First-principles data

With GGA-PBE, we obtain for ordered SnS0.5Se0.5 (space group Pmm2) ((001) in-plane biaxial strain of +1%) a volume of 27.1 Å³/atom.

Calculations on LuRuB (space group P-62m) ((0001) in-plane biaxial strain of +2%) with PET-OMAD-S (machine-learned potential) yield a strain energy E_s of 8.938 meV/atom and an average in-plane stress (tensile positive) of 5.381 GPa.

With GGA-PBE, we obtain for a sheet of TiSnS4 (+1% biaxial strain in its plane) a CBM depth below vacuum of 6.33 eV.

With GGA-PBEsol, we obtain for CPb3 (space group Pm) (-1.2% strain applied along the [100] axis) a maximum first-shell C–neighbour separation r_max of 2.289 Å and a mean ε_trans of 0.389 %.